Simulation summary

With PBEsol, we obtain for ordered La2Te0.75S2.25 (space group C2) a hole mass (harmonic mean over directions) of 1.349 m_e and an energy of mixing from La2Te3 and La2S3 in the Fddd structure of 4.804 meV/atom.
With r2SCAN+D3(BJ), we obtain for a 2D sheet of PbZnTe2 (space group P3m1) (1L nanosheet) a cleavage energy of 0.26 J/m².